Within PBEsol ΔSCF on r2SCAN+rVV10 geometries, an O atom (bonded to S) of intact adsorbed MeSO3H on bare TiN(100) surface (adsorption density 0.86 nm⁻²) (remark: its lab check passed, but had no case like this; at best metastable, as a reacted form is lower; the hole is probably overscreened in this small cell; a charge-transfer final state, so the main line may lie higher) is found to have an O 1s core-level binding energy relative to E_F (calibrated against one experimental peak) of 533.89 eV.
Within r2SCAN+rVV10 on rescaled rev-vdW-DF2 geometries, outward diffusion of F at the Si-terminated CoSi2(111) surface (2.0 F atoms/nm², from its most stable site 2.58 to 5.16 Å deep to that up to 2.58 Å deep) (remark: not checked against measurements; the thin clean slab is slightly more stable with its upper planes slid) is found to have an energy barrier for the entire pathway, neglecting zero-point vibrational energy of 0.50 eV.
Within HSE06 on r2SCAN geometries, an O atom (bonded to 2 In and 1 Ga; 3.50 Å from the defect) at interstitial H (charge +1; as a hydroxyl; nearest metals Zn at 2.3 Å, Ga at 2.4 Å, Ga at 2.7 Å, Zn at 2.9 Å and Zn at 3.1 Å) in amorphous multicomponent oxide with In, Ga and Zn cations in a mole ratio of 1:1:2 (remark: such values missed their lab check; a learned potential made the glass; includes a lasting rearrangement of the glass) is found to have a C_Q(¹⁷O) of 6.27 MHz.
Within transition-state theory with Eckart tunneling on ωB97M-V//ωB97X-D3(BJ), SiBr₄ + SiCl₃ → SiBr₃ + SiBrCl₃ (abstraction, gas phase) is found to have a log10 P_rxn (per collision, T = 100 °C, high-pressure limit) of -9.6, a log10 P_rxn (per collision, T = 200 °C, high-pressure limit) of -8.7, a log10 P_rxn (per collision, T = 300 °C, high-pressure limit) of -8.0 and a log10 P_rxn (per collision, T = 400 °C, high-pressure limit) of -7.6.
Within PBE0-D3(BJ), the gas-phase reaction Ni(CO)3(NCMe) → Ni(CO)3 + MeCN (NCMe: acetonitrile) is found to have a reactant Ni-N distance to the leaving group of 1.955 Å, a total Wiberg-Mayer bond index to the leaving ligand of 0.23, a k_rel (relaxed force constant) of the bond undergoing dissociation of 104 N/m, a net Bader charge on the leaving group in the reactant of 0.01 e and a vertical electronic dissociation energy (unrelaxed fragments) of 95 kJ mol⁻¹.
An O atom (bonded to 2 Ga and 1 Zn; 3.43 Å from the defect) at interstitial H (charge -1; as a hydroxyl; nearest metals Ga at 2.4 Å, Zn at 2.5 Å, Ga at 2.6 Å, Zn at 2.6 Å and Zn at 3.0 Å) in low-density a-InGaZnO₄ (ρ = 5.24 g/cm³) was studied in r2SCAN (remark: such values missed their lab check; a learned potential made the glass; metals trap two of the electrons, and in HSE06 such forms are almost never as stable as charge +1; includes a lasting rearrangement of the glass), where its C_Q(¹⁷O) equals -3.97 MHz and its η (EFG) equals 0.59.
Within r2SCAN, a Zn atom (bonded to 5 O; 3.62 Å from the defect) at interstitial H (charge +1; as a hydroxyl; nearest metals Ga at 2.5 Å, Zn at 2.6 Å, In at 2.8 Å, In at 2.8 Å and In at 3.0 Å) in amorphous multicomponent oxide with In, Ga and Zn cations in a mole ratio of 2:2:1 (remark: such values missed their lab check; a learned potential made the glass) is found to have a ⁶⁷Zn quadrupolar coupling constant C_Q of 17.7 MHz and a η (EFG) of 0.29.
An O atom (bonded to 3 In; to 4 In without the defect; 3.24 Å from the defect) at an O vacancy holding one H (charge -1; as H on metal; the missing O was bonded to 3 In and 1 Ga; nearest metals Ga at 1.3 Å, In at 1.7 Å, In at 2.6 Å, In at 2.6 Å and In at 3.7 Å) in amorphous In-Ga-O with In:Ga = 3:1 was studied in LAK on r2SCAN geometries (remark: such values missed their lab check; a learned potential made the glass; metals trap two of the electrons, and in HSE06 such forms are almost never as stable as charge +1), where its C_Q(¹⁷O) equals 5.03 MHz.
Sr₄Ti₃O₁₀:Al,Nb (RP structure, 1 Al_Ti and 1 Nb_Ti per 2 f.u.) (lowest arrangement found, stress-free, space group Cmmm) was studied in r2SCAN+rVV10 (remark: not checked against measurements), where its average bond length at the Nb sites equals 1.975 Å, its min. Nb bond length equals 1.968 Å, its Nb effective coordination number equals 6, its maximum Nb displacement from the ideal position equals 0.00 Å and its maximum O displacement from the ideal position equals 0.07 Å.
Within ωB97M-V/SMD//B3LYP-D4, aqueous-phase scission of the germanium–oxygen bond in GeCl₂(OH)-OGeH₃ (a molecular model for GeO₂) by HCl (1 M pre-complexed etchant, +3 explicit H2O, associative route) (remark: this method missed its lab check) is found to have a ΔG(separated reactants → reactant complex) at 25 °C of 12.5 kJ mol⁻¹, a ΔG‡(TS1) vs. separated reactants (Ge–Cl formation, 25 °C) of 29.8 kJ mol⁻¹, a Gibbs free energy at 25 °C of adduct intermediate Int1 referenced to the infinitely separated reactants of 27.0 kJ mol⁻¹, a ΔG(IM2) relative to isolated reactants (adduct, T = 25 °C) of 25.1 kJ mol⁻¹, a relative Gibbs energy of TS3 (Ge-O scission, 25 °C, separated reactants = 0) of 38.2 kJ mol⁻¹ and a relative free energy of the product complex (PC) at 25 °C, with the sum of the isolated reactants set to zero of 25.6 kJ mol⁻¹.
Within RPBE//rev-vdW-DF2, NH3 adsorbed on Ru(0001) precovered with 1.3 (EtCp) per nm² (1.59 nm² cell) (remark: the same calculation in rev-vdW-DF2 missed its lab check on clean surfaces; the clean surface's cell may differ in width) is found to have an adsorption energy relative to that on the clean surface (positive = destabilized) of 0.19 eV.
The reaction GaCl(g) → GaCl* (adsorption of a growth species) on clean InN(0001)-(2×2) with In adatoms (periodic surface cell, 1.30 nm²) was studied in RPBE//r2SCAN+rVV10 (remark: not checked against measurements; a bond of the slab itself opens; includes a rearrangement of the surface; its electronic state is in doubt), where its adsorbate binding energy E_b (negative if bound) equals -1.09 eV.
Within PBE0-D3(BJ)//ωB97X-D3(BJ), the reaction VCl₃(NCO)(g) → VCl₂(NCO)(g) + Cl(g) (remark: not checked against measurements) is found to have a bond strength (BDE, 0 K) of 3.08 eV.
Within ωB97M-V//ωB97X-D3(BJ), the gas-phase dissociation BCl(NMe2)2⁺ → BCl(NMe2)⁺ + NMe2 (remark: not checked against measurements) is found to have a dissociation energy at 0 K of 3.13 eV.
Mg-substituted Pbca ZrO₂ (antipolar orthorhombic), Mg/(all cations) = 3.12%, compensating O vacancy site fraction = 1.56% (polar-phase (111) in-plane lattice, ε_∥ = +1%, this phase in its lowest-energy epitaxial orientation, single quasirandom Zr₃₁MgO₆₃ supercell) was studied in LDA (remark: not checked against measurements), where its shortest edge length of the pseudo-cubic unit cell equals 5.019 Å, its intermediate-length cell edge in the pseudocubic setting equals 5.057 Å and its length of the longest pseudocubic cell edge equals 5.232 Å.
Within LAK + Boltzmann transport with a constant mean free path, orthorhombic intermetallic YAuAl (space group #62) (crystal structure from r2SCAN, cell edges b, a, c in order of increasing length) (remark: not checked against measurements) is found to have an orbital magnetoresistance with the field perpendicular to the current (three-axis average, field × mean free path = 100 T nm) of 2.3 %, an orbital magnetoresistance with the field perpendicular to the current (three-axis average, field × mean free path = 1000 T nm) of 51 %, an orbital Δρ_∥/ρ_0 averaged over three axes at Bℓ = 100 T·nm of 1.3 % and an orbital Δρ_∥/ρ_0 averaged over three axes at Bℓ = 1000 T·nm of 24 %.